Computed values

| Compound | Symmetry | Case | Functional | Remark | ¹⁷O A_iso [MHz] | Electron–nuclear dipolar coupling constant T for ¹⁷O (A∥ = A_iso + 2T) [MHz] | ¹⁷O quadrupolar coupling constant CQ [MHz] | ∫(ρ↑ − ρ↓) dV over the atom's Voronoi cell [electrons] |
|---|---|---|---|---|---|---|---|---|
| monoclinic HfO2 | P21/c | Sn on Hf's site next to Y on Hf's site, charge +1, spin 1, about C1 symmetry, nucleus: O with 3 Hf at 2.03 to 2.16 Å, 2.76 Å from the atom with the most spin | DD-PBE0 on HSE06 geometries | - | -4.15 | -5.20 | -1.30 | 0.059 |
| monoclinic ZrO2 | P21/c | Si on Zr's site next to a vacancy of O, charge +1, spin 1/2, on the O site with 3 Zr at a mean 2.09 Å, about C1 symmetry, nucleus: O with 3 Zr at 2.05 to 2.13 Å, 3.49 Å from the atom with the most spin | DD-PBE0 on HSE06 geometries | this charge is never the stable one | -9.07 | -3.53 | 0.75 | 0.051 |